Compound; Symmetry; System; Theory; E_vac − E_VBM [eV]
BaSrPt; F-43m; (110) surface, 10.5 Å film; r²SCAN+SOC; 2.38
monoclinic Zr3Se4Te2; C2/m; 2D slab, layer count 1; r²SCAN+D3(BJ); 5.23